{"compound": "cubic ZnSe", "space_group": "F-43m, cubic", "system": "antiphase boundary on (112), after in-plane rigid-body translation from the ideal structure, average of two inequivalent boundaries", "method": "r²SCAN", "remark": "not checked against measurements; the two boundaries charge each other, so it depends on their spacing", "planar fault energy [mJ/m²]": 1882}
{"compound": "P substituting for one Ti atom at a depth of 0.4 Å in Si/Ti-terminated TiSi(210)", "system": "axes b < c < a", "method": "r2SCAN+rVV10 on rescaled rev-vdW-DF2 geometries", "remark": "the same calculation in rev-vdW-DF2 missed its lab check on pure metals", "substitutional impurity formation energy (μ_P set by gaseous PH3 minus 3/2 H2, μ_Ti by bulk solid Ti) [eV]": 1.89, "seg. energy (ref. like site at depth 5.1 Å, negative favors this site) [eV]": -1.83}
{"compound": "the gas-phase ion-pair formation e⁻ + Sc(OMe)3 → Sc(OMe)2⁺ + OCH3⁻ + e⁻", "method": "B2GP-PLYP-D3(BJ)//ωB97X-D3(BJ)", "remark": "not checked against measurements", "reaction threshold energy from thermochemistry at 0 K [eV]": 9.13}
{"compound": "orthorhombic HfO2", "space_group": "Pca2_1, orthorhombic", "system": "substitutional Ti on the Hf site, μ_tot(q = +2) = 2 μB, μ_tot(q = +1) = 1 μB", "method": "r2SCAN + one-dimensional multiphonon theory with HSE06 coupling", "remark": "the same atoms are lower as another defect; one charge would lose its carrier to a band; from an extrapolated curve; such values missed their lab check badly, and real capture can be far faster", "hole capture cross section by direct multiphonon emission at room temperature for the defect in charge state +1 [cm²]": 2.7e-22}
{"compound": "an isolated pair of neutral Co and Re atoms", "system": "lowest electronic state found, classical scattering by the repulsive part of the potential, by centre-of-mass energy", "method": "scalar-relativistic LDA", "remark": "not checked against measurements", "momentum transfer cross-section σmt at a collision energy of 100 eV [Å²]": 3.88, "momentum transfer cross-section σmt at a collision energy of 300 eV [Å²]": 2.61, "momentum transfer cross-section σmt at a collision energy of 1000 eV [Å²]": 1.55, "momentum transfer cross-section σmt at a collision energy of 3000 eV [Å²]": 0.873}
{"compound": "the aqueous cleavage of the Ge-Ge bond of GeH2(GeH3)-GeH3 (a cluster model of germanium) by NH3", "system": "3 further explicit waters, etchant at 1 mol/L, direct path with no adduct", "method": "ωB97M-V/SMD//B3LYP-D4", "remark": "this method missed its lab check; no saddle was found, so a constrained structure stands in for it", "relative free energy of TS2 at 25 °C (Ge-O bond formation, separated reactants taken as zero) [kJ mol⁻¹]": 141.9}
{"compound": "the fcc Al(111) / CsCl-type IrAl(110) junction", "system": "listed from the bottom up, matched at 13:7 surface cells, strained by up to 1.1%, close-packed rows parallel", "method": "PBEsol + Landauer transport", "remark": "the same calculation in r2SCAN missed its lab check on sharp joins of pure metals; an idealized interface", "RA product [fΩ m²]": 3.24, "mean reflection coefficient for electrons arriving from the bottom Al layer [%]": 87.0, "mean R for electrons entering the interface from the upper IrAl [%]": 38.0, "Landauer conductance per unit area [×10¹⁵ S/m²]": 0.1930}
{"compound": "AlAs", "system": "vacancy on Al's site, q = -3, defect density 1×10²⁰ cm⁻³, without phonon-carrier scattering", "method": "PBEsol (partly with r2SCAN force constants) + T-matrix and Boltzmann transport", "remark": "the same calculation in r2SCAN missed its lab check on dopants that give free carriers; the defect's scattering is probably a little low; the change in the bonds probably reaches beyond the atoms calculated; a lower structure may have been missed; this charge state may not be the stable one", "κL reduction at room temperature [%]": 66, "Δ(1/κ) at room temperature [m K/kW]": 28}
{"compound": "the gas-phase dissociative ionization e⁻ + AuMe(CNMe) → Au(CNMe) + CH3⁺ + 2 e⁻", "system": "CNMe: methyl isocyanide", "method": "r2SCAN-D4//ωB97X-D3(BJ)", "remark": "not checked against measurements", "reaction threshold energy from thermochemistry at 0 K [eV]": 13.49}
{"compound": "AlH(Me-amd) adsorbed on Al/Ni-terminated NiAl(110)", "system": "Me-amd: N,N'-dimethylacetamidinate", "method": "r2SCAN+rVV10//rev-vdW-DF2", "remark": "the same calculation in rev-vdW-DF2 missed its lab check", "formation energy ΔEf with respect to solid aluminum and gaseous CH4, NH3 and H2 [eV]": 2.38}
{"compound": "atomic H adsorbed on α-cristobalite SiO2(101) with 4.9 OCH3 per nm²", "system": "surface coverage 0.61 /nm²", "method": "r2SCAN+rVV10", "remark": "at best metastable, as a reacted form is lower in r2SCAN+rVV10", "net charge of the adsorbed species by Bader partitioning [e]": 0.01, "VL shift upon adsorption [eV]": 0.02, "absolute net spin population of the adsorbate from Hirshfeld analysis [Bohr magnetons]": 0.83}
{"compound": "the reaction IrCp(CO)2(g) + 1/2 CH3CH2OH(g) → Ir(s) + CpH(g) + 1/2 CH3CHO(g) + 2 CO(g)", "method": "CCSD(T) with measured sublimation enthalpies", "ΔH_298K for the reaction [eV]": 1.33}
{"compound": "gaseous FeOCl2⁺", "system": "sextet, rearranged, cation of: dichlorooxoiron", "method": "ωB97X-D3(BJ)", "zero-point vibrational energy (ZPVE) [eV]": 0.138}
{"compound": "wurtzite CoO(0001) with 5.7 bridging OH per nm² (a model of native cobalt oxide)", "system": "Mo(CO)6 adsorbed, lateral cell area: 1.40 nm²", "method": "rev-vdW-DF2//r2SCAN+rVV10", "remark": "not checked against measurements; this method nearly closes the oxide's gap", "adsorption energy of the intact molecule, negative when bound [eV]": -0.37}
{"compound": "splitting of SnCl(g) into atomic tin and atomic chlorine", "method": "B2GP-PLYP-D3(BJ)//ωB97X-D3(BJ)", "remark": "not checked against measurements; an atom's spin-orbit lowering may be too small", "0 K bond dissociation energy [eV]": 3.85}
{"compound": "third transition state in the aqueous cleavage of the Si-O bond of SiF3-OGe(OH)3 (a cluster model of SiGe's oxide) by water (helped by H3PO4)", "system": "3 further explicit waters, etchant at 1 mol/L, associative path; at this point: Si-O breaks and H transfer", "method": "ωB97M-V/SMD//B3LYP-D4", "bond order (Wiberg) of the Si–O linkage to the departing fragment": 0.71, "charge of the central Si in Knizia's intrinsic atomic orbital scheme [e]": 2.02, "IAO-derived partial atomic charge on the O being displaced [e]": -0.98}